formula  symmetry  theory  remark  maximum zone-center phonon frequency (no LO-TO splitting) [1/cm]
rhombohedral As1 Bi3 Se6  R3m  GFN1-xTB (tight binding)  without LO-TO splitting  242
cubic Al1 B3 N4  P-43m  PBEsol  without LO-TO splitting  1019